## TaAl3 (space group I4/mmm), D022 structure, in tension along [111], other stresses relaxed
r2SCAN meta-GGA results
remark: past the first instability in r2SCAN
Ta-Al bond length (most elongated bond of this type) under a tensile strain of 30%: 3.549 angstrom